Calculated properties

Within DFT (r2SCAN), a (210)-oriented tetragonal BiGa2S4 surface (space group P4/nnc) is found to have a surface formation energy of 0.3 J m⁻².
Within DFT (r2SCAN), Er2Co3Si5 (space group C2/c) is found to have a degree of elongation of the equilibrium particle shape of 1.15, a degree of flatness of the equilibrium particle shape of 1.05, a Wulff area fraction of the main facet family of 20 %, a surface energy weighted by Wulff facet area fractions of 1.75 J m⁻², an E_f of a 5 nm nanoparticle of -0.528 eV/atom and a sphericity of the Wulff shape of 0.94.
Within DFT (PBEsol), BaRh2Si9 (space group C2/c) is found to have a net spin moment of 0.0 Bohr magnetons per atom.
orthorhombic Fe5B2 (space group Cmmm) was studied in DFT (r2SCAN), where its largest site-resolved magnetic moment equals 2.83 μB, its spontaneous magnetization equals 2.09 T, its Fermi-level spin polarization magnitude equals 10 % and its E(lowest non-FM order) − E(FM) equals 33 meV per magnetic atom.
monoclinic ZnMo8O10 (space group Cc) was studied in r2SCAN+U, where its V/N equals 13 Å^3/atom.
orthorhombic TiSnS3 (space group Pnma) was studied in r2SCAN+rVV10, where its V/N equals 21 Å^3/atom.
Within DFT (r2SCAN), cubic Zr7TaN8 (space group Fm-3m) is found to have a net spin moment of 0.0 Bohr magnetons per atom.
Within DFT (r2SCAN), a (101)-oriented tetragonal ditantalum boride surface (space group I4/m) is found to have a surface formation energy of 3.4 J m⁻².